| Crystal | Case | Method | Remark | Result |
|---|---|---|---|---|
| Si$_{0.5}$Ge$_{0.5}$(100)-2×1 surface with one chlorine atom bonded to each end of every dimer | reaction Cl* + SiH3Me → H* + SiH2MeCl (SiH3Me = methylsilane), 1.22 nm² cell | HSE06-D3(BJ)//r2SCAN+rVV10 | r2SCAN+rVV10 missed its lab check on barriers; one random arrangement of the alloy | activation energy E$_a$ referenced to the adsorbed state 1.19 eV; apparent barrier (transition state vs. separated reactants) 0.95 eV |
| hydroxylated α-cristobalite SiO$_2$(101) with 4.9 single silanols per nm² | reaction O-Mo(NtBu)2(NMe2)* + H2O → O-Mo(NtBu)(NHtBu)(NMe2)(OH)* (addition across a double bond; following O-H* + Mo(NtBu)2(NMe2)2 → O-Mo(NtBu)2(NMe2)* + HNMe2; the grafted Mo is bonded to one O of the surface), 1.63 nm² cell | ωB97M-V//r2SCAN+rVV10 | not checked against measurements | E$_a$ (relative to the adsorbed state) 1.17 eV; apparent activation energy (TS relative to the separated reactants) 0.97 eV; activation energy of the reverse reaction 0.87 eV; energetic span of the reaction path (largest rise from any state to a later one) 1.17 eV |